BaHoCuTe3 (Cmcm) was studied in r2SCAN+rVV10, where its electron effective mass m* equals 0.48 m_0.

PdPTe (Pbcn) was studied in r2SCAN+rVV10, where its electron effective mass m* equals 0.72 m_0.

Within DFT (r2SCAN), Cd2UO5 (C2/c) is found to have an electron effective mass m* of 46.00 m_0.

CsAt2 (I4/mmm) was studied in r2SCAN+rVV10, where its electron effective mass m* equals 0.51 m_0.

C-type RhP3O9 (Cc) was studied in DFT (r2SCAN), where its electron effective mass m* equals 20.00 m_0.

C18H17NO4 (P21) was studied in r2SCAN+rVV10, where its electron effective mass m* equals 9.50 m_0.

Within DFT (r2SCAN), Li5PaSe5 (C2/m) is found to have an electron effective mass m* of 11.00 m_0.

Within r2SCAN+rVV10, K2AgYBr6 (P21/c) is found to have an electron effective mass m* of 0.85 m_0.

Within r2SCAN+U+rVV10, NiCl2·2H2O (C2/m) is found to have an electron effective mass m* of 2.80 m_0.

Ba2YMoO6 (P21/c) was studied in r2SCAN+U, where its electron effective mass m* equals 0.85 m_0.

Na5YW4O16 (I41/a) was studied in DFT (r2SCAN), where its electron effective mass m* equals 5.30 m_0.

Within DFT (r2SCAN), BaBiBS4 (C2/m) is found to have an electron effective mass m* of 0.61 m_0.

RbAcTa2O7 (P4/mmm) was studied in DFT (r2SCAN), where its electron effective mass m* equals 0.57 m_0.

Sr2TeAt2 (P-3m1) was studied in r2SCAN+rVV10, where its electron effective mass m* equals 0.51 m_0.

C4H14Li2O12P4 (C2/c) was studied in r2SCAN+rVV10, where its electron effective mass m* equals 0.73 m_0.

Within r2SCAN+rVV10, SmAg(C2O4)(SO4)·2H2O (P21/c) is found to have an electron effective mass m* of 4.60 m_0.

Ra(HF2)2 (Fddd) was studied in DFT (r2SCAN), where its electron effective mass m* equals 0.52 m_0.

Li5InBr8 (F-43m) was studied in r2SCAN+rVV10, where its electron effective mass m* equals 0.32 m_0.

alpha-TeI (P-1) was studied in r2SCAN+rVV10, where its electron effective mass m* equals 0.31 m_0.

Within r2SCAN+rVV10, Cs2CaAt2Cl2 (I4/mmm) is found to have an electron effective mass m* of 0.31 m_0.

(H3S)(BF4) (P-1) was studied in r2SCAN+rVV10, where its electron effective mass m* equals 2.30 m_0.

CaLaCuTeSe2 (Cmcm) was studied in r2SCAN+rVV10, where its electron effective mass m* equals 0.78 m_0.

Within DFT (r2SCAN), Ca6N3Br2F (P-3m1) is found to have an electron effective mass m* of 0.71 m_0.

CsCrF6 (R-3m) was studied in r2SCAN+U, where its electron effective mass m* equals 18.00 m_0.

Tl2HgPaI6 (R3) was studied in r2SCAN+rVV10, where its electron effective mass m* equals 19.00 m_0.

Within r2SCAN+U, LiMnFeO4 (Imma) is found to have an electron effective mass m* of 1.20 m_0.

GeV4S8 (I-4m2) was studied in DFT (r2SCAN), where its electron effective mass m* equals 0.93 m_0.

Within DFT (r2SCAN), Fr2AgF6 (I4/mmm) is found to have an electron effective mass m* of 17.00 m_0.

RuBr4 (Cmmm) was studied in r2SCAN+rVV10, where its electron effective mass m* equals 5.80 m_0.

InGa2AlSe6 (C2/c) was studied in r2SCAN+rVV10, where its electron effective mass m* equals 0.13 m_0.

Within r2SCAN+rVV10, BaIn2Te2S2 (Cccm) is found to have an electron effective mass m* of 0.47 m_0.

Within DFT (r2SCAN), tetragonal ADA (NH6AsO4) is found to have an electron effective mass m* of 0.52 m_0.